Task: estimate the r2SCAN+rVV10 result for NaAgFe2Se4 [I-4].
Answer: volume 24.7 Å³ per atom